Computed values

Q: What does HSE06 give for InAl4Te7 (space group #31)?
A: The calculated electronic band gap is 0.53 eV.

Task: estimate the r2SCAN+U+rVV10 result for Rb2CaVCl6 (space group #225).
Answer: calculated electronic band gap 3.20 eV

Task: estimate the HSE06 result for Ra2AgF6 (space group #64).
Answer: calculated electronic band gap 2.71 eV

Q: What does HSE06 give for Na2MnTiS4 (space group #10)?
A: The calculated electronic band gap is 0.00 eV.